crystal; method; high-frequency dielectric constant ε_∞; ionic contribution to the dielectric constant; RI; double refraction; sub-bandgap reflectance; α_e [Å³ per formula unit]; measured
walstromite (BaCa2Si3O9); r²SCAN; 2.88; 7.14; 1.70; 0.018; 0.067; 18.3; refractive index 1.678 (single crystal, at 486.1 nm, along c)